## Co₅Pt₄Ni₄(101) surface (I4/m), 10.2 Å film
DFT (PBEsol) results
magnetization M: 1.03 Bohr magnetons per atom

## EuHfS₃ (Pnma)
hybrid DFT (HSE06) results
magnetization M: 1.40 Bohr magnetons per atom

## TbAgTe₂(100) surface (P4̄2₁m), 3.5 Å film
PBEsol+SOC results
remark: not the ground state
magnetization M: 1.46 Bohr magnetons per atom

## CoAgCu2 (R3m), (11-20) surface, 5.2 Å film
DFT (PBEsol) results
magnetization M: 0.44 Bohr magnetons per atom

## Pu₂Pd₂In(100) surface (P4/mbm), 11.1 Å film
DFT (PBEsol) results
remark: not the ground state
magnetization M: 2.23 Bohr magnetons per atom

## Ca₄FePtO₈ (Cmmm)
DFT (r2SCAN) results
magnetization M: 0.29 Bohr magnetons per atom

## Co₃Si₂Ge (P3̄m1)
DFT (PBEsol) results
magnetization M: 0.26 Bohr magnetons per atom

## Ti4NiZn (P4/mmm), (110) surface, 8.4 Å film
r2SCAN+rVV10 results
magnetization M: 0.36 Bohr magnetons per atom